DFT results

[DFT (r2SCAN)] a-InGaZnO4 at a low density of 5.53 g/cm³, Ga atom (bonded to 4 O at 1.83 to 1.90 Å) (the 2nd highest in coupling of 4 such), melt-quench model no. 2, without defects (remark: such values missed their lab check; a learned potential made the glass): C_Q(⁷¹Ga) = 19.9 MHz, quadrupolar asymmetry parameter ηQ = 0.14